α-copper(II) orthovanadate [#2]
functional: DFT (r2SCAN)
E_form: -1.71 eV per atom